Simulation summary

At the MACE-MPA-0 (machine-learned potential) level, Ta2W6NbCr (space group Amm2) shows a formation energy from the elements of -0.02 eV atom⁻¹.

At the r2SCAN level, Sr2CuF8 (space group C2/m) shows a formation energy from the elements of -2.89 eV atom⁻¹.

At the r2SCAN level, Fe2PtCu8 (space group C2/m) shows a formation energy from the elements of 0.02 eV atom⁻¹.

According to PBEsol, MnFeCoNi9 (space group P4mm) has a formation energy from the elements of -0.05 eV atom⁻¹.